compound, space group, system, functional, remark, result
β-Ga2O3, C2/m, "Mo on Ga's site, on the Ga site with 6 O neighbours at a mean 2.00 Å, net spin 0 μB at charge +3 and 1 μB at charge +2, in a metastable form at charge +3", HSE06, such values missed their lab check, luminescence band width at 0 K for capture of an electron by the defect with charge +3 0.53 eV
monoclinic ZrO2, -, "point defect Fe(Zr), total magnetic moment 5 μB for q = +1 and 4 μB for q = 0", HISS, the spin is unsure; a lower electronic state was found; such values missed their lab check, luminescence band width at 0 K for capture of an electron by the defect with charge +1 0.57 eV
4H-SiC, -, "V(C)-P(Si), hexagonal Si site plus cubic (k) C site, M(q = 0) = 1 μ_B, M(q = -1) = 0 μ_B", r2SCAN, such values missed their lab check, emission bandwidth at 0 K for hole capture by a center of charge -1 0.35 eV
zinc-blende InP, -, "point defect Pd(In), total magnetic moment 2 μB for q = -1 and 1 μB for q = -2", HISS, the spin is unsure; such values missed their lab check, emission bandwidth at 0 K for hole capture by a center of charge -2 0.13 eV
c-Si, -, "point defect C(i), total magnetic moment 0 μB for q = 0 and 1 μB for q = -1", HISS, such values missed their lab check, luminescence band width at 0 K for capture of an electron by the defect with charge 0 0.04 eV; emission bandwidth at 0 K for hole capture by a center of charge -1 0.17 eV
ordered Hf0.5Zr0.5O2, Pc, "point defect Si(Hf), total magnetic moment 0 μB for q = 0 and 1 μB for q = -1, metastable configuration at q = -1", HISS, it has rearranged away from the named sites; the host also self-traps holes; such values missed their lab check, emission bandwidth at 0 K for hole capture by a center of charge -1 0.57 eV
wurtzite ZnO, P63mc, "point defect Au(Zn), total magnetic moment 1 μB for q = 0 and 0 μB for q = -1", HSE06, such values missed their lab check, emission bandwidth at 0 K for hole capture by a center of charge -1 0.35 eV
hexagonal La2O3, P-3m1, "Ge on La's site, net spin 0 μB at charge +1 and 1 μB at charge 0", HISS, one charge is never the lowest (negative U); the host also self-traps holes; such values missed their lab check, emission bandwidth at 0 K for hole capture by a center of charge 0 0.64 eV
wurtzite AlN, -, "point defect Ir(Al), total magnetic moment 2 μB for q = -2 and 1 μB for q = -3, metastable configuration at q = -3", HISS, such values missed their lab check, emission bandwidth at 0 K for hole capture by a center of charge -3 0.45 eV
alpha-Al2O3, R-3c, "Co on Al's site, net spin 3 μB at charge -1 and 2 μB at charge -2", DD-r2SCAN, such values missed their lab check, emission bandwidth at 0 K for hole capture by a center of charge -2 0.75 eV
baddeleyite-type HfO2, -, "point defect W(i), total magnetic moment 0 μB for q = +2 and 1 μB for q = +1", DD-r2SCAN, a lower electronic state was found; the host also self-traps holes; such values missed their lab check, emission bandwidth at 0 K for hole capture by a center of charge +1 0.39 eV
rutile TiO2, -, "point defect Mg(Ti), total magnetic moment 0 μB for q = 0 and 1 μB for q = -1, metastable configuration at q = -1", HISS, the same atoms are lower as another defect; one charge is never the lowest (negative U); depends on the cell's size; the host also self-traps holes; such values missed their lab check, emission bandwidth at 0 K for hole capture by a center of charge -1 0.63 eV
wurtzite GaN, -, "V(Ga)-Ge(Ga), total magnetic moment 1 μB for q = -1 and 0 μB for q = -2", r2SCAN, such values missed their lab check, emission bandwidth at 0 K for hole capture by a center of charge -2 0.30 eV